Formula & System & Functional & Remark & ΔE$_{rxn}$ (electronic) [eV] & Free energy change of the reaction at 200 °C, 1 bar of each gas [eV] & Free energy change of the reaction at 300 °C, 1 bar of each gas [eV] & Free energy change of the reaction at 400 °C, 1 bar of each gas [eV] \\
\hline
the reaction Ru(tmm)(CO)3(g) + SiCl4(g) → Ru(s) + SiCl2(g) + 2 C2H2(g) + 3 CO(g) + 2 HCl(g) & tmm: trimethylenemethane & rev-vdW-DF2 & this method missed its lab check, putting depositions too far uphill & 9.95 & 4.92 & 3.99 & 3.07 \\